Calculated properties

At the r2SCAN meta-GGA level, Ti3Ge [I-4] shows a root-mean-square displacement of titanium along the c axis at 298 K of 0.077 angstrom, a u_rms,⊥c(Ti, 298 K) of 0.076 angstrom, a root-mean-square displacement of germanium along the c axis at 298 K of 0.068 angstrom and a u_rms,⊥c(Ge, 298 K) of 0.076 angstrom.
At the r2SCAN meta-GGA level, rubidium fluorosulfite [P21/m, no. 11] shows a root-mean-square displacement of rubidium atoms along a at 298 K of 0.151 angstrom, an rms displacement of Rb along the b axis at 298 K of 0.163 angstrom, a root-mean-square displacement of rubidium along the c axis at 298 K of 0.167 angstrom, a root-mean-square displacement of sulfur atoms along a at 298 K of 0.143 angstrom, an rms displacement of S along the b axis at 298 K of 0.171 angstrom and a root-mean-square displacement of sulfur along the c axis at 298 K of 0.153 angstrom.
According to r2SCAN meta-GGA, intermetallic Fe2Co [Cmmm, no. 65] has a root-mean-square displacement of iron atoms along a at 298 K of 0.059 angstrom, an rms displacement of Fe along the b axis at 298 K of 0.060 angstrom, a root-mean-square displacement of iron along the c axis at 298 K of 0.059 angstrom, a root-mean-square displacement of cobalt atoms along a at 298 K of 0.059 angstrom, an rms displacement of Co along the b axis at 298 K of 0.060 angstrom and a root-mean-square displacement of cobalt along the c axis at 298 K of 0.059 angstrom.
At the r²SCAN+rVV10 level, Cs6InAs3 (cesium indium arsenide) [P21/m, no. 11] shows a root-mean-square displacement of cesium atoms along a at 298 K of 0.176 angstrom, an rms displacement of Cs along the b axis at 298 K of 0.167 angstrom, a root-mean-square displacement of cesium along the c axis at 298 K of 0.175 angstrom, a root-mean-square displacement of indium atoms along a at 298 K of 0.129 angstrom, an rms displacement of In along the b axis at 298 K of 0.124 angstrom and a root-mean-square displacement of indium along the c axis at 298 K of 0.126 angstrom.
According to r2SCAN meta-GGA, Sr7CaPd2O12 (strontium calcium palladium oxide) [R32, no. 155] has a root-mean-square displacement of strontium along the c axis at 298 K of 0.076 angstrom, a u_rms,⊥c(Sr, 298 K) of 0.078 angstrom, a root-mean-square displacement of calcium along the c axis at 298 K of 0.065 angstrom, a u_rms,⊥c(Ca, 298 K) of 0.079 angstrom, a root-mean-square displacement of palladium along the c axis at 298 K of 0.055 angstrom and a u_rms,⊥c(Pd, 298 K) of 0.057 angstrom.
According to r2SCAN meta-GGA, ScTiSbO6 [P-31c] has a root-mean-square displacement of oxygen along the c axis at 298 K of 0.074 angstrom and a u_rms,⊥c(O, 298 K) of 0.071 angstrom.
At the r2SCAN meta-GGA level, Ta2FeB2 (tantalum iron boride) [P4/mbm, no. 127] shows a root-mean-square displacement of tantalum along the c axis at 298 K of 0.045 angstrom, a u_rms,⊥c(Ta, 298 K) of 0.045 angstrom, a root-mean-square displacement of iron along the c axis at 298 K of 0.059 angstrom, a u_rms,⊥c(Fe, 298 K) of 0.054 angstrom, a root-mean-square displacement of boron along the c axis at 298 K of 0.059 angstrom and a u_rms,⊥c(B, 298 K) of 0.064 angstrom.
According to r²SCAN+U, Sr4Ca3MnO8 (strontium calcium manganese oxide) [R-3m, no. 166] has a root-mean-square displacement of oxygen along the c axis at 298 K of 0.092 angstrom and a u_rms,⊥c(O, 298 K) of 0.095 angstrom.
According to r2SCAN meta-GGA, Y3ScS6 (yttrium scandium sulfide) [P21/m, no. 11] has a root-mean-square displacement of sulfur atoms along a at 298 K of 0.083 angstrom, an rms displacement of S along the b axis at 298 K of 0.087 angstrom and a root-mean-square displacement of sulfur along the c axis at 298 K of 0.086 angstrom.
At the r2SCAN meta-GGA level, La3BeCrS7 (lanthanum beryllium chromium sulfide) [P63, no. 173] shows a root-mean-square displacement of lanthanum along the c axis at 298 K of 0.105 angstrom, a u_rms,⊥c(La, 298 K) of 0.088 angstrom, a root-mean-square displacement of beryllium along the c axis at 298 K of 0.093 angstrom, a u_rms,⊥c(Be, 298 K) of 0.106 angstrom, a root-mean-square displacement of chromium along the c axis at 298 K of 0.080 angstrom and a u_rms,⊥c(Cr, 298 K) of 0.079 angstrom.
At the r²SCAN+rVV10 level, Ga2ZrI6 (gallium zirconium iodide) [R-3, no. 148] shows a root-mean-square displacement of gallium along the c axis at 298 K of 0.229 angstrom, a u_rms,⊥c(Ga, 298 K) of 0.171 angstrom, a root-mean-square displacement of zirconium along the c axis at 298 K of 0.142 angstrom, a u_rms,⊥c(Zr, 298 K) of 0.129 angstrom, a root-mean-square displacement of iodine along the c axis at 298 K of 0.157 angstrom and a u_rms,⊥c(I, 298 K) of 0.164 angstrom.
According to r2SCAN meta-GGA, gadolinium tantalate [P2/c, no. 13] has a root-mean-square displacement of oxygen atoms along a at 298 K of 0.077 angstrom, an rms displacement of O along the b axis at 298 K of 0.078 angstrom and a root-mean-square displacement of oxygen along the c axis at 298 K of 0.078 angstrom.
According to r²SCAN+rVV10, Ca3Se2S [P-3m1] has a root-mean-square displacement of calcium along the c axis at 298 K of 0.092 angstrom, a u_rms,⊥c(Ca, 298 K) of 0.092 angstrom, a root-mean-square displacement of selenium along the c axis at 298 K of 0.087 angstrom, a u_rms,⊥c(Se, 298 K) of 0.087 angstrom, a root-mean-square displacement of sulfur along the c axis at 298 K of 0.089 angstrom and a u_rms,⊥c(S, 298 K) of 0.088 angstrom.
According to r2SCAN meta-GGA, LaCuHf2N4 (lanthanum copper hafnium nitride) [Cmcm, no. 63] has a root-mean-square displacement of lanthanum atoms along a at 298 K of 0.055 angstrom, an rms displacement of La along the b axis at 298 K of 0.058 angstrom, a root-mean-square displacement of lanthanum along the c axis at 298 K of 0.083 angstrom, a root-mean-square displacement of copper atoms along a at 298 K of 0.080 angstrom, an rms displacement of Cu along the b axis at 298 K of 0.065 angstrom and a root-mean-square displacement of copper along the c axis at 298 K of 0.061 angstrom.
At the r²SCAN+U level, Co2GeO3 [P-1, no. 2] shows a root-mean-square displacement of cobalt atoms along a at 298 K of 0.093 angstrom, an rms displacement of Co along the b axis at 298 K of 0.098 angstrom, a root-mean-square displacement of cobalt along the c axis at 298 K of 0.081 angstrom, a root-mean-square displacement of germanium atoms along a at 298 K of 0.077 angstrom, an rms displacement of Ge along the b axis at 298 K of 0.095 angstrom and a root-mean-square displacement of germanium along the c axis at 298 K of 0.084 angstrom.
According to r²SCAN+rVV10, chromium antimony trisulfide [Pnma, no. 62] has a root-mean-square displacement of sulfur atoms along a at 298 K of 0.095 angstrom, an rms displacement of S along the b axis at 298 K of 0.085 angstrom and a root-mean-square displacement of sulfur along the c axis at 298 K of 0.091 angstrom.
According to r2SCAN meta-GGA, CaSnN2 [R-3m] has a root-mean-square displacement of calcium along the c axis at 298 K of 0.071 angstrom, a u_rms,⊥c(Ca, 298 K) of 0.068 angstrom, a root-mean-square displacement of tin along the c axis at 298 K of 0.059 angstrom, a u_rms,⊥c(Sn, 298 K) of 0.055 angstrom, a root-mean-square displacement of nitrogen along the c axis at 298 K of 0.067 angstrom and a u_rms,⊥c(N, 298 K) of 0.066 angstrom.
According to r²SCAN+rVV10, Ca2SiSe4 [Pnma, no. 62] has a root-mean-square displacement of calcium atoms along a at 298 K of 0.136 angstrom, an rms displacement of Ca along the b axis at 298 K of 0.123 angstrom, a root-mean-square displacement of calcium along the c axis at 298 K of 0.120 angstrom, a root-mean-square displacement of silicon atoms along a at 298 K of 0.110 angstrom, an rms displacement of Si along the b axis at 298 K of 0.108 angstrom and a root-mean-square displacement of silicon along the c axis at 298 K of 0.092 angstrom.
At the r2SCAN meta-GGA level, ilmenite-type zinc metagermanate shows a root-mean-square displacement of zinc along the c axis at 298 K of 0.085 angstrom, a u_rms,⊥c(Zn, 298 K) of 0.074 angstrom, a root-mean-square displacement of germanium along the c axis at 298 K of 0.066 angstrom, a u_rms,⊥c(Ge, 298 K) of 0.056 angstrom, a root-mean-square displacement of oxygen along the c axis at 298 K of 0.076 angstrom and a u_rms,⊥c(O, 298 K) of 0.068 angstrom.
At the r²SCAN+rVV10 level, BaCa2Se3 (barium calcium selenide) [P-3m1, no. 164] shows a root-mean-square displacement of barium along the c axis at 298 K of 0.099 angstrom, a u_rms,⊥c(Ba, 298 K) of 0.094 angstrom, a root-mean-square displacement of calcium along the c axis at 298 K of 0.097 angstrom, a u_rms,⊥c(Ca, 298 K) of 0.099 angstrom, a root-mean-square displacement of selenium along the c axis at 298 K of 0.094 angstrom and a u_rms,⊥c(Se, 298 K) of 0.095 angstrom.
At the r²SCAN+U level, FePO4·2H2O [P21/c] shows a root-mean-square displacement of phosphorus atoms along a at 298 K of 0.071 angstrom, an rms displacement of P along the b axis at 298 K of 0.070 angstrom, a root-mean-square displacement of phosphorus along the c axis at 298 K of 0.077 angstrom, a root-mean-square displacement of oxygen atoms along a at 298 K of 0.099 angstrom, an rms displacement of O along the b axis at 298 K of 0.100 angstrom and a root-mean-square displacement of oxygen along the c axis at 298 K of 0.116 angstrom.
At the r2SCAN meta-GGA level, BaZnAsF [P4/nmm] shows a root-mean-square displacement of fluorine along the c axis at 298 K of 0.115 angstrom and a u_rms,⊥c(F, 298 K) of 0.107 angstrom.
According to r2SCAN meta-GGA, intermetallic Co4Ga3Al [P4/mmm, no. 123] has a root-mean-square displacement of cobalt along the c axis at 298 K of 0.064 angstrom, a u_rms,⊥c(Co, 298 K) of 0.066 angstrom, a root-mean-square displacement of gallium along the c axis at 298 K of 0.063 angstrom, a u_rms,⊥c(Ga, 298 K) of 0.064 angstrom, a root-mean-square displacement of aluminum along the c axis at 298 K of 0.063 angstrom and a u_rms,⊥c(Al, 298 K) of 0.065 angstrom.
According to r2SCAN meta-GGA, intermetallic LaCr4Al8 [I4/mmm, no. 139] has a root-mean-square displacement of lanthanum along the c axis at 298 K of 0.072 angstrom, a u_rms,⊥c(La, 298 K) of 0.068 angstrom, a root-mean-square displacement of chromium along the c axis at 298 K of 0.069 angstrom, a u_rms,⊥c(Cr, 298 K) of 0.069 angstrom, a root-mean-square displacement of aluminum along the c axis at 298 K of 0.085 angstrom and a u_rms,⊥c(Al, 298 K) of 0.078 angstrom.
At the r²SCAN+U+rVV10 level, Cs3Mo2Cl9 (cesium molybdenum chloride) [P63/mmc, no. 194] shows a root-mean-square displacement of cesium along the c axis at 298 K of 0.166 angstrom, a u_rms,⊥c(Cs, 298 K) of 0.155 angstrom, a root-mean-square displacement of molybdenum along the c axis at 298 K of 0.131 angstrom, a u_rms,⊥c(Mo, 298 K) of 0.121 angstrom, a root-mean-square displacement of chlorine along the c axis at 298 K of 0.155 angstrom and a u_rms,⊥c(Cl, 298 K) of 0.148 angstrom.
According to r2SCAN meta-GGA, Mg4TiN4 [P-1] has a root-mean-square displacement of magnesium atoms along a at 298 K of 0.073 angstrom, an rms displacement of Mg along the b axis at 298 K of 0.074 angstrom, a root-mean-square displacement of magnesium along the c axis at 298 K of 0.072 angstrom, a root-mean-square displacement of titanium atoms along a at 298 K of 0.055 angstrom, an rms displacement of Ti along the b axis at 298 K of 0.055 angstrom and a root-mean-square displacement of titanium along the c axis at 298 K of 0.056 angstrom.
According to r2SCAN meta-GGA, Pb2Cu(BO3)2 [P21/c, no. 14] has a root-mean-square displacement of lead atoms along a at 298 K of 0.096 angstrom, an rms displacement of Pb along the b axis at 298 K of 0.105 angstrom, a root-mean-square displacement of lead along the c axis at 298 K of 0.106 angstrom, a root-mean-square displacement of copper atoms along a at 298 K of 0.093 angstrom, an rms displacement of Cu along the b axis at 298 K of 0.081 angstrom and a root-mean-square displacement of copper along the c axis at 298 K of 0.094 angstrom.
According to r²SCAN+rVV10, AgAlGeTe4 [I-4, no. 82] has a root-mean-square displacement of tellurium along the c axis at 298 K of 0.119 angstrom and a u_rms,⊥c(Te, 298 K) of 0.121 angstrom.
At the r2SCAN meta-GGA level, SrCa3Si2 [Pmc21] shows a root-mean-square displacement of strontium atoms along a at 298 K of 0.119 angstrom, an rms displacement of Sr along the b axis at 298 K of 0.116 angstrom, a root-mean-square displacement of strontium along the c axis at 298 K of 0.106 angstrom, a root-mean-square displacement of calcium atoms along a at 298 K of 0.118 angstrom, an rms displacement of Ca along the b axis at 298 K of 0.111 angstrom and a root-mean-square displacement of calcium along the c axis at 298 K of 0.122 angstrom.
At the r2SCAN meta-GGA level, K3Zn(NO3)Cl4 [Pnma, no. 62] shows a root-mean-square displacement of potassium atoms along a at 298 K of 0.186 angstrom, an rms displacement of K along the b axis at 298 K of 0.170 angstrom, a root-mean-square displacement of potassium along the c axis at 298 K of 0.174 angstrom, a root-mean-square displacement of zinc atoms along a at 298 K of 0.162 angstrom, an rms displacement of Zn along the b axis at 298 K of 0.152 angstrom and a root-mean-square displacement of zinc along the c axis at 298 K of 0.146 angstrom.
According to r²SCAN+rVV10, Cs2Mn3Se4 (cesium manganese selenide) [Ibam, no. 72] has a root-mean-square displacement of cesium atoms along a at 298 K of 0.143 angstrom, an rms displacement of Cs along the b axis at 298 K of 0.138 angstrom, a root-mean-square displacement of cesium along the c axis at 298 K of 0.141 angstrom, a root-mean-square displacement of manganese atoms along a at 298 K of 0.113 angstrom, an rms displacement of Mn along the b axis at 298 K of 0.115 angstrom and a root-mean-square displacement of manganese along the c axis at 298 K of 0.122 angstrom.
At the r²SCAN+U level, CrHfNbO6 [P42nm] shows a root-mean-square displacement of oxygen along the c axis at 298 K of 0.067 angstrom and a u_rms,⊥c(O, 298 K) of 0.075 angstrom.